Computed values

Task: estimate the EAM (force field) result for FeCoPdAu [Pmmm, no. 47].
Answer: lowest zone-center optical phonon frequency (negative if imaginary) 108.3 cm^-1

Q: What does DFT-LDA give for SnSi₃O₈ [Immm, no. 71] (remark: doubtful: it includes the strain energy of another functional's geometry)?
A: The enthalpy of formation is -2.7 eV/atom.